crystal; symmetry; case; functional; remark; result
Hf1 O4 Si1; I41/amd; W(i) center, in the lowest form on its migration path; hybrid DFT (HSE06); not checked against measurements; "relaxation volume of the defect with charge +2, electron chemical potential at the VBM 13.3 Å^3; relaxation volume (charge state +2, electron reservoir at the CBM) 21.2 Å^3"
B1 N1; F-43m; C(B)-H(i) associate, charge 0; DFT (r2SCAN); such values missed their lab check; "N 1s core-electron binding energy shift ΔCEBE referenced to defect-free bulk (initial-state model, mean of 3 atoms at a distance of 1.7 Å from the defect centre) 1.00 eV; initial-state chemical shift of the nitrogen 1s binding energy for one atom 1.8 Å from the centre of the defect, referenced to the perfect lattice -2.35 eV; initial-state chemical shift of the nitrogen 1s binding energy for one atom 3.9 Å from the centre of the defect, referenced to the perfect lattice -0.33 eV"